MgEu4Ni [F-43m] by PBE+U → formation energy -0.07 eV per atom
CuGaTi2S6 [P4/mmm] by DFT (LDA) (remark: doubtful: it includes the strain energy of another functional's geometry) → formation energy -0.46 eV per atom